DFT results

Y<sub>2</sub>Cr<sub>3</sub>FeCo<sub>2</sub>C<sub>2</sub> (Fmmm); r2SCAN meta-GGA (remark: not the ground state); theoretical band gap E<sub>g</sub> 0.00 eV
strontium hafnate (Cmcm), Ir substituting for Sr (Ir<sub>Sr</sub>) (4-fold site), 1-in-8 replacement; HSE06 hybrid DFT; theoretical max. energy gap near E<sub>F</sub> 2.763 eV; theoretical HOMO-LUMO gap 2.763 eV; net spin magnetic moment per cell 3 μB [measured: undoped SrHfO3 (cubic perovskite, Pm-3m): band gap 6.1 eV]